Calculated properties

crystal & symmetry & system & method & result \\
\hline
ω-Nb & P6/mmm & +3% uniaxial strain along [1-100], other dimensions held & HSEsol & lowest optical phonon frequency at Γ (imaginary shown as negative) -163.2 cm-1 \\
Co$_{5}$Cr & #123 & - & PBEsol+DMFT & calculated band gap 0.0 eV \\
Ta3V2CN4 & P-6m2 & - & SCAN & atomic volume 10 Å^3/atom \\
NbAs & I41md & - & PET-MAD-S 1.6 (machine-learned potential) & lowest optical phonon frequency at Γ (imaginary shown as negative) 146.9 cm-1 \\